free-standing fluorite (Fm-3m) CeO₂(100) slab with 6 cation layers, biaxially strained by +2%, no adsorbates
functional: one-shot HSE06 on r2SCAN+rVV10 orbitals and geometries
remark: this method missed its lab check; the k-mesh can miss a band edge
IE from the bulk valence band edge (two-face mean): 7.93 eV

isolated slab with 6 metal-atom layers built from bulk P21/c Hf₀.₅Zr₀.₅O₂ in the (1̄11) orientation, alternate hafnium and zirconium planes, bare faces, 2 neodymium in place of hafnium and 1 oxygen vacancy per 44 Å² cell, dopants in the second cation layer
functional: r2SCAN+rVV10
remark: not checked against measurements; includes a move of the O vacancy to the surface; the k-mesh can miss a band edge; 4f levels left out
ionization potential (IP) at the face nearest the dopants: 6.65 eV
IP (far surface): 6.82 eV
electron affinity (EA) at the face closest to the dopants: 2.61 eV
surface electron affinity on the side of the slab furthest from the dopant atoms: 2.77 eV
calculated electronic band gap (counting any surface states): 4.04 eV

unsupported (112) nanosheet comprising 8 cationic layers of t-Hf₀.₅Zr₀.₅O₂ (P42/nmc), (hkl) in the 3.6 × 3.6 × 5.2 Å cell setting, Hf/Zr ordered in alternate planes, in-plane εxx = εyy = -1.5%, no adsorbates
functional: one-shot HSE06 on r2SCAN+rVV10 orbitals and geometries
remark: this method missed its lab check; the k-mesh can miss a band edge
IE from the bulk valence band edge (two-face mean): 8.02 eV

unsupported (011̄1) film of hexagonal (P-3m1) La₂O₃, 6 cation layers thick, indexed using lattice parameters 3.9, 3.9 and 6.1 Å, 2×1 simulation cell, 8 H₂O per 55 Å² added to each of the two surfaces
functional: one-shot HSE06 on r2SCAN+rVV10 orbitals and geometries
remark: not checked against measurements; some molecules are loosely bound and turn easily; sensitive to the arrangement of H; the k-mesh can miss a band edge
ionization energy averaged over both surfaces: 5.92 eV
depth of the conduction band minimum below the vacuum level, averaged over both faces: 0.89 eV
calculated electronic band gap (counting any surface states): 5.03 eV